Computed values

formula, case, theory, remark, result
Ga₄SeS₃, sheet, PBE+D4, doubtful: it includes the strain energy of another functional's geometry, mixing energy relative to isostructural GaSe and GaS sheets 4.734 meV atom⁻¹
NiAs-type CuSn, "point defect V_Cu (q = 0), 32-site supercell, μ_Cu at the Cu-rich limit", PET-OMat-S (machine-learned potential), -, formation energy 0.50 eV